Simulation summary

| Compound | Space group | System | Theory | Remark | Result |
|---|---|---|---|---|---|
| SnSi3CGe3 | Cm | (010) surface, 3.8 Å film | DFT (PBEsol) | - | mean NN distance 2.128 Å; geometric slab thickness excluding atomic radii 3.544 Å; min. internuclear distance 1.803 Å |
| NiPdSi2 | Pmc21 | (010) face, 5.8 Å film | r2SCAN meta-GGA | - | density of states within about 0.2 eV of the Fermi energy 0.519 states/eV per atom |
| AlGaInSb3 | P3m1 | zinc-for-aluminum substitution (ZnAl), 1 in 4 | DFT (PBEsol) | - | lattice constant a 4.405 Å; c 10.89 Å; ⟨d⟩ from the doped site to its 4 NNs 2.617 Å; ΔV/V (per-atom volumes) -1.049 % |
| ClINi | R3m | atomically thin sheet, 2 layers | PBE+D3(BJ) | - | net magnetic moment μ 0.7 μB/atom |
| TaS2 (tantalum(IV) sulfide) | - | chlorine-for-sulfur substitution (ClS) in a sheet, 1 in 24 | DFT (PBEsol) | - | vacuum work function 5.2 eV |
| GeMgO4Zn | Imma | gold-for-zinc substitution (AuZn), 1 in 4 | SCAN | - | calculated largest eigenvalue gap in the neighborhood of the Fermi level 0.542 eV; calculated E_gap (HOMO-LUMO) 0.000 eV |
| Sn4GeSeTe4 | Cm | In substituting for Sn (site 4 of 4), 1 in 12 | PW91 | - | calculated E_gap (HOMO-LUMO) 0.000 eV |
| CoIn2N2Ti5 | I4/mmm | zirconium-for-titanium substitution (ZrTi) (site 2 of 2), 5% Zr | WC | not the ground state | density of states within about 0.4 eV of the Fermi energy 0.947 states/eV per atom; DOS spin polarization near EF -9.73 %; total magnetization of the cell 5.483 Bohr magnetons; largest local magnetic moment (spin contribution) 0.742 Bohr magnetons |
| InNTi2 MAX phase | - | zinc-for-indium substitution (ZnIn), 1 in 8 | DFT (PBEsol) | - | density of states within about 0.4 eV of the Fermi energy 0.490 states/eV per atom |
| Ta3Nb2VAsP5 | Cm | - | DFT (PBEsol) | - | average nearest-neighbor distance around Nb (CN = 6) 2.525 Å; average nearest-neighbor distance around V (CN = 6) 2.443 Å |
| Cd2HgSeTe2 | P3m1 | (11-20) face, 4.5 Å film | DFT-LDA | doubtful: it includes the strain energy of another functional's geometry | specific surface energy 0.3 J m-2 |
| AlBP2 | C2/m | - | DFT-LDA | - | density of states within about 0.4 eV of the Fermi energy 0.067 states/eV per atom |